When CrAl2 (P6/mmm) is calculated with SCAN, the density of states N(E) averaged over approximately EF ± 0.2 eV is 0.602 states/eV per atom and the average Fermi velocity is 2.706 10⁵ m/s.

When TiVS2Te2 (P-6m2, No. 187) is calculated with SCAN, the density of states N(E) averaged over approximately EF ± 0.2 eV is 0.566 states/eV per atom, the spin polarisation near the Fermi level is 30.14 % and the largest local spin magnetic moment μ_spin is 1.331 μ_B.

We ran r2SCAN meta-GGA on TaZnAg (P4/nmm, No. 129) and found that its density of states N(E) averaged over approximately EF ± 0.2 eV is 0.530 states/eV per atom, its direction-averaged ωp is 5.209 eV, its in-plane Drude plasma frequency is 5.855 eV, its Drude plasma frequency for light polarized along c is 3.583 eV, its ρ × λ (directional average) is 11.26 10⁻¹⁶ Ω m² and its resistivity–mean free path product in the basal plane is 9.051 10⁻¹⁶ Ω m².

When Ni7Cu (Fm-3m, No. 225) is calculated with r2SCAN meta-GGA (remark: doubtful), the density of states N(E) averaged over approximately EF ± 0.2 eV is 1.093 states/eV per atom.

When Ti2NiAu (P4mm, No. 99) is calculated with HSE06 hybrid DFT, the density of states N(E) averaged over approximately EF ± 0.2 eV is 0.480 states/eV per atom and the average Fermi velocity is 4.252 10⁵ m/s.

We ran r2SCAN meta-GGA on NbSn2 (I4/mmm, No. 139) and found that its density of states N(E) averaged over approximately EF ± 0.2 eV is 0.365 states/eV per atom, its average Fermi velocity is 6.249 10⁵ m/s, its direction-averaged ωp is 4.490 eV, its in-plane Drude plasma frequency is 4.837 eV, its Drude plasma frequency for light polarized along c is 3.698 eV and its ρ × λ (directional average) is 17.16 10⁻¹⁶ Ω m².

We ran vdW-DF3-opt2 on SrCu (R-3m, No. 166) and found that its density of states N(E) averaged over approximately EF ± 0.2 eV is 0.557 states/eV per atom and its average Fermi velocity is 4.686 10⁵ m/s.

When Cr3N2 (R-3m, No. 166) is calculated with DFT-LDA, the density of states N(E) averaged over approximately EF ± 0.2 eV is 0.778 states/eV per atom.

When Ba2MgInZn2Ga4 (C222) (-0.5% biaxial strain in the (001) plane) is calculated with PBEsol+D3(BJ) (remark: doubtful), the density of states N(E) averaged over approximately EF ± 0.2 eV is 0.424 states/eV per atom.

When Ti3PtCo2 (P4/mmm, No. 123) is calculated with MVS, the density of states N(E) averaged over approximately EF ± 0.2 eV is 0.734 states/eV per atom, the spin polarisation near the Fermi level is 48.92 % and the largest local spin magnetic moment μ_spin is 1.060 μ_B.

When PbSiC (P-3m1, No. 164) is calculated with HSE12s, the density of states N(E) averaged over approximately EF ± 0.2 eV is 0.376 states/eV per atom.

We ran WC on AgCuAl2 (Pmm2, No. 25) and found that its density of states N(E) averaged over approximately EF ± 0.2 eV is 0.215 states/eV per atom and its average Fermi velocity is 7.821 10⁵ m/s.

We ran DFT (PBEsol) on ScZr4Cd (Cmmm, No. 65) (in the ScZr4In lattice) (remark: doubtful: the average over energy may be far from the value at the Fermi level itself, and can even change the other way) and found that its density of states N(E) averaged over approximately EF ± 0.2 eV is 1.290 states/eV per atom.

When BiCuO4 (Cmmm, No. 65) is calculated with r2SCAN meta-GGA, the density of states N(E) averaged over approximately EF ± 0.2 eV is 0.380 states/eV per atom.

We ran r2SCAN meta-GGA on B5N2P2Sb (R3m) (remark: doubtful) and found that its density of states N(E) averaged over approximately EF ± 0.2 eV is 0.137 states/eV per atom.

We ran r2SCAN meta-GGA on Pd2AuZn3 (P4/mmm) and found that its density of states N(E) averaged over approximately EF ± 0.2 eV is 0.287 states/eV per atom.